Simulation summary

compound; space group; case; theory; remark; energy of substitution [eV]
hexagonal C1 Sb2 Ti6; P-62m, no. 189; substitutional B on the C site, 1 in every 6 substituted; DFT-LDA; doubtful: it includes the strain energy of another functional's geometry; -0.58
MnWN2; P63/mmc; Sb substituting for W, 1 in 8; MACE-MPA-0 (machine-learned potential); -; 5.82
orthorhombic Ba2 Cu1 O3; Immm, no. 71; substitutional Pt on the Cu site, 1 in every 5 substituted; r2SCAN+SOC; doubtful: it includes the strain energy of another functional's geometry; -0.27
hexagonal Co2 Ga4 Zr3; P-6, no. 174; substitutional Ir on the Co site (next to 3 Ga and 6 Zr), 1 in every 6 substituted; HSE06 hybrid DFT; -; -1.76
tetragonal ordered In0.25Ga0.5Al0.25As; P-42m, no. 111; substitutional Pb on the In site, 1 in every 4 substituted; SCAN+rVV10; doubtful: it includes the strain energy of another functional's geometry; 1.67
hexagonal Sc1 Se1; P63/mmc, no. 194; substitutional S on the Se site (site 1 of 2), 1 in every 16 substituted; DFT-LDA; -; -1.00
211 MAX phase V2AlC; -; substitutional Se on the C site, 1 in every 8 substituted; r2SCAN meta-GGA; -; 4.24
Mn3 Te8 V1; -; substitutional Cr on the Mn site in a sheet, 1 in every 9 substituted; SevenNet-l3i5 (machine-learned potential); -; -0.18
monoclinic O5 P1 W1; C2/c, no. 15; substitutional N on the O site (site 3 of 3), 1 in every 20 substituted; r2SCAN meta-GGA; -; 2.37
orthorhombic Ag1 Ba1 La1 S3; Cmcm, no. 63; substitutional Br on the S site (5-fold site), 1 in every 18 substituted; TM; doubtful: it includes the strain energy of another functional's geometry; 0.61
triclinic As7 Ga2 In5; P1, no. 1; substitutional Ge on the As site (site 7 of 7), 1 in every 14 substituted; r2SCAN+D3(BJ)-ATM; -; 1.35
cubic B6 Y1; Pm-3m, no. 221; substitutional Br on the B site, 1 in every 24 substituted; SG4; doubtful: it includes the strain energy of another functional's geometry; 5.73
tetragonal La1 P1 Rh1; I41md, no. 109; substitutional Cl on the P site, 1 in every 10 substituted; r2SCAN+SOC; doubtful: it includes the strain energy of another functional's geometry; 0.64
monoclinic Sb2 Sc3 Te1; C2/m, no. 12; substitutional Sn on the Sb site, 1 in every 10 substituted; MS1; doubtful: it includes the strain energy of another functional's geometry; 0.61
orthorhombic Cs1 Cu1 S1; Cmcm, no. 63; substitutional P on the S site, 1 in every 12 substituted; r2SCAN meta-GGA; -; 2.25
In3N2P; P1; S substituting for N (site 2 of 4), 1 in 16; MACE-MPA-0 (machine-learned potential); -; -0.76
monoclinic Cd3 Pb1 Se2 Te2; Cm, no. 8; substitutional Sb on the Se site (4-fold site), 1 in every 8 substituted; r2SCAN meta-GGA; -; 1.91
monoclinic B4 Ti3; C2/m, no. 12; substitutional Cl on the B site (9-fold site), 1 in every 20 substituted; r2SCAN meta-GGA; -; 3.41
tetragonal Ca1 O4 W1; I41/amd, no. 141; substitutional Nb on the W site, 1 in every 6 substituted; r2SCAN meta-GGA; -; 1.67
triclinic Ge3 Si1 Sn2; P1, no. 1; substitutional Sb on the Ge site (site 3 of 6), 1 in every 12 substituted; TM; doubtful: it includes the strain energy of another functional's geometry; 0.58
tetragonal ordered CuGa0.5Al0.5Te2; I-4, no. 82; substitutional Ge on the Al site, 1 in every 4 substituted; DFT-LDA; doubtful: it includes the strain energy of another functional's geometry; 1.49
C15 TaV2; -; substitutional Pb on the Ta site, 1 in every 8 substituted; HSE06 hybrid DFT; doubtful: it includes the strain energy of another functional's geometry; 1.21
Cr4TiSe8; P-3m1; Bi substituting for Se (4-fold site), 1 in 16; DFT-LDA; doubtful: it includes the strain energy of another functional's geometry; 1.35
orthorhombic As3 Au5 Ba2; C222, no. 21; substitutional Pb on the Au site (site 4 of 4), 1 in every 15 substituted; DFT (PBEsol); -; 0.41
Pb3SSeTe; C2/m; Cl substituting for S, 1 in 6; DFT (PBEsol); -; -0.41
tetragonal Al3 Ba1 Mg1; I-4m2, no. 119; substitutional In on the Mg site, 1 in every 9 substituted; MS-B86bl; doubtful: it includes the strain energy of another functional's geometry; -0.50
tetragonal As4 Nb5; I4/m, no. 87; substitutional W on the Nb site (12-fold site), 1 in every 15 substituted; r2SCAN meta-GGA; -; 0.64
orthorhombic S1 Ti3; Cmcm, no. 63; substitutional Cl on the S site, 1 in every 6 substituted; DFT (PBEsol); -; 2.24
trigonal Ba5 Nb4 O15; P-3m1, no. 164; substitutional Ir on the Nb site (6-fold site), 1 in every 4 substituted; DFT (PBEsol); -; 7.74
In6N2P3As; P3m1; Ge substituting for P (site 1 of 3), 1 in 9; SG4; -; 1.30
TlTe; C2/c; In substituting for Tl, 1 in 16; vdW-DF2; doubtful: it includes the strain energy of another functional's geometry; 0.21
Ga6N3P2As; Pm; B substituting for Ga (site 4 of 6), 1 in 12; r2SCAN+D3(BJ); -; 0.68